DFT results

| Crystal | Space group | System | Method | Energy of formation [eV] |
|---|---|---|---|---|
| TaW₃Si₈ | C2/m | neutral hydrogen interstitial defect, 36-atom simulation cell, with respect to the elemental phases | PET-MAD-S 1.6 (machine-learned potential) | 0.86 |